| crystal | space group | method | mixing enthalpy with respect to Amm2 In$_4$PAsSb$_2$ and Amm2 In$_4$PAsBi$_2$ [meV atom⁻¹] |
|---|---|---|---|
| In$_4$PAsBiSb | Pm, no. 6 | PBEsol+D3 | 1.755 |